Rh3InGaS2 (R-3m) was studied in PET-OMat-S (machine-learned potential), where its bulk modulus equals 111 GPa.
Within v2-sregTM, Cl substituting for N in TaMoN (P4/nmm) (1 in 8) is found to have a DOS near E_F (about ±0.4 eV) of 0.328 states/eV per atom.
A neutral S_As center in Sn4AsSeS2 (P2/m, #10) (32-atom host supercell, chemical potentials taken from the elemental phases) was studied in hybrid DFT (HSE06) (remark: doubtful: it includes the strain energy of another functional's geometry), where its defect formation energy equals -1.0 eV.
infinite-layer SrCuO2 (P4/mmm) was studied in DFT-LDA (remark: doubtful: the cells may be in different spin or electronic states, so their differences needn't come from the stated change), where its DOS near E_F (about ±0.4 eV) equals 0.274 states/eV per atom.
Within DFT (r2SCAN), MnCoB2 (Pmc21, #26) is found to have a V/N of 8 Å³/atom.
Within mBEEF, the (0001) surface of Ta2Nb5 (R-3m, #166) (thickness t = 13.3 Å) is found to have a WF of 3.9 eV.
A Bi_Pt center in PtN2 (Pa-3, #205) (on 1 of 8 sublattice sites) was studied in DFT (r2SCAN) (remark: doubtful: the moment doesn't fit the electron count, so bands are partly filled on this k-mesh), where its total magnetic moment per cell equals 0.812 μ_B and its largest single-site spin moment (m_max) equals 0.067 μ_B.
Within DFT (PBEsol), a Ce_La center in LaAuPb (Cmc21, #36) (on 1 of 8 sublattice sites) is found to have a substitutional energy of 0.6 eV.